{"formula": "Na1 Nb6 Se2 Te6", "sg": "P-3, no. 147", "xc": "r2SCAN+rVV10", "shear modulus μ [GPa]": 46, "modulus of elasticity [GPa]": 116}
{"formula": "RbErZnSe3", "sg": "Cmcm", "xc": "r2SCAN+rVV10", "shear modulus μ [GPa]": 19, "modulus of elasticity [GPa]": 47}
{"formula": "Tb2MgNi2Cd2", "sg": "Cmmm", "xc": "DFT (r2SCAN)", "shear modulus μ [GPa]": 28, "modulus of elasticity [GPa]": 72}
{"formula": "SnGe7", "sg": "P-43m", "xc": "DFT (r2SCAN)", "shear modulus μ [GPa]": 48, "modulus of elasticity [GPa]": 115}
{"formula": "Al2 Hf5 N3", "sg": "R-3m, no. 166", "xc": "r2SCAN+rVV10", "shear modulus μ [GPa]": 134, "modulus of elasticity [GPa]": 323}
{"formula": "In5 Mg3", "sg": "I4/mmm, no. 139", "xc": "DFT (r2SCAN)", "shear modulus μ [GPa]": 16, "modulus of elasticity [GPa]": 42}
{"formula": "Co1 Ge5 Mn2", "sg": "P-4n2, no. 118", "xc": "DFT (r2SCAN)", "shear modulus μ [GPa]": 59, "modulus of elasticity [GPa]": 146}
{"formula": "Cu1 Ga1 Te4 Zn2", "sg": "I-4, no. 82", "xc": "r2SCAN+rVV10", "shear modulus μ [GPa]": 27, "modulus of elasticity [GPa]": 69}
{"formula": "ordered MgTe0.75Se0.25", "sg": "Pmn2_1, no. 31", "xc": "r2SCAN+rVV10", "shear modulus μ [GPa]": 14, "modulus of elasticity [GPa]": 37}
{"formula": "stannite-type CuZn2InS4", "xc": "r2SCAN+rVV10", "shear modulus μ [GPa]": 31, "modulus of elasticity [GPa]": 82}
{"formula": "Cs2Ti5O11", "sg": "C2/m", "xc": "DFT (r2SCAN)", "shear modulus μ [GPa]": 24, "modulus of elasticity [GPa]": 62}
{"formula": "Ti1 V4 W1", "sg": "F-43m, no. 216", "xc": "DFT (r2SCAN)", "shear modulus μ [GPa]": 34, "modulus of elasticity [GPa]": 98}